First-principles data

O vacancy next to 2 substitutional N on 2 neighboring O sites, near the interface of amorphous Al2O3 on amorphous SiO2, 0.6 Å from interface 1 on the amorphous Al2O3 side | TASK (remark: one site in one model; a metastable level in HSE06; involves a charge at which two N have bonded as N2 or its anion; the defect moves or rebonds away from this site; a nearby site is lower; a lower state of another sort isn't counted; includes a wider rearrangement of the stack; an unsure charge correction; the same calculation in HSE06 missed its lab check) | +3/+2 CTL referenced to the VBM of amorphous Al2O3 1.12 eV